Calculated properties

According to r2SCAN+rVV10//rev-vdW-DF2, the CH2C* + O* → CHC* + OH* step on the (100) surface of Ir (remark: the same calculation in rev-vdW-DF2 missed its lab check; a stray imaginary mode, so a lower structure may lie near) has an Ea relative to separately adsorbed reactants of 1.02 eV. At the HSE06 at r2SCAN's lattice level, Cl on C's site next to P on Si's site in 4H-SiC [P63mc] (4H polytype, charge +2, Cs symmetry, local vibrational mode: the 2nd highest of 3, mostly of atoms other than the defect's P, in a phonon gap) (remark: its lab check passed, but had no case like this) shows a harm. freq. of 683 cm^-1. According to r2SCAN+rVV10, a single layer of SnS-type PbGeSSe with Ge and S in the upper sublayer and Pb and Se in the lower sublayer (uniform polarization reversal, lattice kept fixed, s = all-atom arc length along the path) (remark: not checked against measurements) has a polar metal displacement u_armchair at s = 0.17 Å of 0.42 Å, a polar metal displacement u_armchair at s = 0.32 Å of 0.32 Å, a polar metal displacement u_armchair at s = 0.48 Å of 0.21 Å, a polar metal displacement u_armchair at s = 0.62 Å of 0.12 Å, a polar metal displacement u_armchair at s = 0.77 Å of -0.01 Å and a polar metal displacement u_armchair at s = 0.98 Å of -0.17 Å. According to LAK on r2SCAN geometries, an O atom (bonded to 3 Ga at 1.84 to 1.87 Å) in amorphous In-Ga-Zn oxide (In:Ga:Zn = 1:4:1) (defect-free, quenched sample 3) (remark: such values missed their lab check; a learned potential made the glass) has a ¹⁷O quadrupole coupling C_Q (eQV_zz/h) of 5.74 MHz.